Simulation summary

## shandite-type Co3Sn2S2, ISPIN = 1
LDA+U results
ΔE vs. the FM-initialized calculation: -52.35 meV per Co atom